| crystal | space group | case | functional | remark | mean electron mass [m_e] | expt. |
|---|---|---|---|---|---|---|
| NaCl-type BaS | - | (001) biaxial strain, ε = -0.5% | PW91 | doubtful | 0.45 | - |
| 2H-SnS2 | P-3m1 | -0.5% biaxial strain in the (0001) plane | PBE+D3(BJ) | - | 0.38 | - |
| GaAs | - | -4.5% biaxial strain in (111), no Poisson relaxation | DFT-PBEsol | doubtful | 0.15 | unstrained GaAs (F-43m): electron mass = 0.065 m_e (298 K) |
| AlBN₂ | P3m1, no. 156 | under uniaxial strain of -1.5% in the [11̄00] direction | PBE+D4 | doubtful | 0.50 | - |
| GaB₂N₂P | I4̄m2, no. 119 | - | DFT-PBEsol | doubtful | 0.40 | - |
| CaO | - | - | rev-vdW-DF2 | - | 0.55 | CaO (phase not stated): electron mass = 0.68 m_e (700 to 800 K, polaron, Hall mobility) |
| ScGaAlN₃ | I4mm, no. 107 | [110], [001] shear strain component = +1.5% | SCAN | doubtful | 0.31 | - |
| dolomite CaMgC₂O₆ | - | (0001) biaxial strain, ε = -2% | DFT-PBEsol | doubtful | 1.95 | - |
| B1 KI | - | - | DFT-PBE | - | 0.34 | electron mass = 0.54 m_e (rock salt, polaron mass) |
| 3C-SiC | F4̄3m, no. 216 | pressurized to 20 GPa | GFN1-xTB (tight binding) | - | 0.41 | SiC (zincblende, F-43m) at ambient pressure: electron mass = 0.31 m_e |
| rock-salt CsH | Fm3̄m, no. 225 | - | DFT-PBEsol | - | 0.43 | - |
| InBN₂ | P4̄m2, no. 115 | - | PW91 | - | 0.17 | - |
| InB₃N₄ | P4̄3m, no. 215 | +1.5% biaxial strain in (001), no Poisson relaxation | DFT-PBEsol | - | 0.95 | - |
| beta-NaN₃ | - | - | DFT-PBEsol | - | 1.47 | - |
| ordered Cd₀.₅Zn₀.₅Se | P4̄m2, no. 115 | - | DFT-PBEsol | - | 0.07 | - |
| GaP | - | +1.6% biaxial strain in (001), no Poisson relaxation | DFT-r2SCAN | - | 0.33 | unstrained GaP (F-43m): electron mass = 0.34 m_e (minimum on [100] axis, liquid-helium temperature) |